crystal & space group & case & theory & remark & result & lab value \\
\hline
YSi2NbO8 & I-4m2 & on the lattice of ScSi2NbO8 & DFT-PBEsol & - & calculated band gap 2.85 eV & - \\
1T-VS2 & - & on the lattice of VSe2 & MS2 & - & density of states within about 0.2 eV of the Fermi level 0.405 states/eV per atom; mean Fermi velocity 1.543 10⁵ m/s; spin polarisation near the Fermi level 92.97 %; largest spin moment on one atom 1.135 μB & - \\
InB2N2P & P3m1 & - & DFT (LDA) & - & formation energy -0.29 eV/atom & - \\
Ir2Ni & P-3m1 & - & DFT-PBEsol & - & volume 13.0 Å³/atom & - \\
Ga2AlAs3 & Imm2 & +1.6% uniaxial strain along [010] & DFT-PBE & - & electron effective mass 0.04 m_e & - \\
HfTiI8 & P2 & - & DFT-r2SCAN & doubtful & electron effective mass 2.42 m_e & - \\
La3ScO6 & Cm & - & DFT (LDA) & - & hole mass (harmonic mean over directions) 2.141 m_e & - \\
HfS2 & Fd-3m & - & DFT-PBE & - & lattice constant a 10.38 Å; density 5.766 g/cm³; mean distance to the nearest neighbour 2.554 Å; shortest distance from S to its first shell of neighbours 2.554 Å; longest distance from S to its first shell of neighbours 2.554 Å & HfS2 (hexagonal, P-3m1): density 6.03 g/cm³ (theoretical density) \\